an extra O atom in amorphous Ru50Ta50, in one cell, at the highest saddle of the easiest endless path, with nearby atoms Ta 2.00, Ta 2.04, Ru 2.10 Å away
functional: DFT-r2SCAN
remark: a learned potential made the glass
imaginary vibrational frequency of O in the fixed host (lowest of three modes): 218 cm⁻¹
vibrational frequency of O in the fixed host (middle of three modes): 469 cm⁻¹
vibrational frequency of O in the fixed host (highest of three modes): 548 cm⁻¹